Zr4WGe3 (I4/mcm, tetragonal) by HSE06 hybrid DFT => formation energy -0.75 eV per atom
In4GaNAs4 (I-4, tetragonal), V_In^0 center, 30 atoms per supercell by HSE06 hybrid DFT => calculated widest gap near the Fermi level 0.347 eV, calculated gap between filled and empty levels 0.000 eV
TiCo2Ni3Al4 (P4mm), Zn substituting for Al (site 2 of 4), 25% Zn by DFT-LDA => density of states within about 0.4 eV of the Fermi level 0.643 states/eV per atom
HfPd4In3 (I4/mmm), neutral In-on-Pd antisite, 32-atom cell, from the pure elements by PET-OMAD-S (machine-learned potential) => formation energy 2.05 eV
In8Te3Se3S2, 2D slab by r²SCAN+D3(BJ) => calculated band gap 1.80 eV
K2Sn3Te5 (C2/m, monoclinic), (010) surface, film thickness 9.0 Å by HSE06 hybrid DFT => surface energy 0.23 J/m²
Pb2SnS2Te (P3m1, trigonal), S_i^0 center, supercell size: 36 atoms, reference: pure elements by DFT-LDA (remark: doubtful: it includes the strain energy of another functional's geometry) => formation energy -0.06 eV
ZrInSn2 (P4/mmm) by GGA-PBEsol => elastic Debye temperature 239.0 K
CaZr4Zn5 (P4/mmm, tetragonal), (101) surface, film thickness 6.6 Å by AM05 => work function 2.90 eV
Cu4Zn3Al2 (P-3m1, trigonal) by SOGGA => density of states within about 0.2 eV of the Fermi level 0.171 states/eV per atom
SrNi2Al9 (P6/mmm, hexagonal) by AM05 => density of states within about 0.4 eV of the Fermi level 0.321 states/eV per atom
ruthenium monoboride, slab model of the (10-10) surface, film thickness ~12 Å by HSE06 hybrid DFT => density of states within about 0.2 eV of the Fermi level 0.280 states/eV per atom
Y2MnAsO8 (I-4m2, tetragonal) by r²SCAN+rVV10 => hole mass (harmonic mean over directions) 3.740 m_e, largest spin moment on one atom 1.518 μB
AuIn2 (Fm-3m), Sb substituting for In, 1 in 16 by r2SCAN meta-GGA => lattice constant a 6.588 Å, mean distance from the doped site to its 4 nearest neighbours 2.879 Å, change in volume per atom 1.060 %
Y6S3Te5Se (Cm, monoclinic) by r²SCAN+D3(BJ) => hole mass (harmonic mean over directions) 0.610 m_e, energy of mixing from Y2SSe2 and Y2STe2 in the R3m structure 13.71 meV/atom
Y2CoMnO6 (P2_1/c, monoclinic), (010) surface, film thickness 5.6 Å by r2SCAN meta-GGA => largest spin moment on one atom 3.203 μB